{"compound": "wurtzite GaN", "space_group": "P63mc", "system": "Li on Ga's site next to Sc on Ga's site, charge -1, spin 1/2, about C1 symmetry, nucleus: Ga with 4 N at 1.94 to 1.95 Å, 3.51 Å from the atom with the most spin", "method": "HSE06", "remark": "the isotropic part lacks core polarization", "Fermi contact term for ⁶⁹Ga [MHz]": -9.84, "b(⁶⁹Ga) (axial hf term, A∥ = a + 2b) [MHz]": 0.47}
{"compound": "zinc-blende gallium arsenide", "space_group": "F-43m", "system": "N_As-Si_Ga associate, charge 0, spin 1/2, about Cs symmetry, nucleus: Ga with 1 N at 2.16 Å and 3 As at 2.50 to 2.51 Å, 3.34 Å from the atom with the most spin, mean of 2 alike", "method": "HSE06", "remark": "this charge is never the stable one; probably depends on the cell's size; the isotropic part lacks core polarization", "Fermi contact term for ⁶⁹Ga [MHz]": 582, "b(⁶⁹Ga) (axial hf term, A∥ = a + 2b) [MHz]": 7.24}